DFT results

Stillinger-Weber (force field) gives Cd6TeS4Se in Cm a polycrystalline shear wave velocity of 2.581 km/s and a Debye temperature Θ_D from the average sound velocity of 285.4 K.
HSE06 predicts that Cd2Mg3S2Te3 in R3m (ε_biax = +2% in the (0001) plane) has an ε_zz (z normal to the (0001) plane) of -1.494 %.